Calculated properties

## gas-phase abstraction Ru(C6H6)(chd) + OH → Ru(cyclo[CH2CHCHCHCHCH])(C6H6) + H2O, chd: 1,3-cyclohexadiene
transition-state theory with Eckart tunneling on PW6B95-D3(BJ)//ωB97X-D3(BJ) results
remark: not checked against measurements; in ωB97M-V at 300 °C it's limited by collisions, so only an upper bound; part of the path wasn't followed, so the barrier may be higher; overstated, as the saddle lies below the reactants
log₁₀ of the rate coefficient in cm³ molecule⁻¹ s⁻¹ at 100 °C in the high-pressure limit: -9.3
log₁₀ of the rate coefficient in cm³ molecule⁻¹ s⁻¹ at 200 °C in the high-pressure limit: -9.2
log₁₀ of the rate coefficient in cm³ molecule⁻¹ s⁻¹ at 300 °C in the high-pressure limit: -9.2
log₁₀ of the rate coefficient in cm³ molecule⁻¹ s⁻¹ at 400 °C in the high-pressure limit: -9.4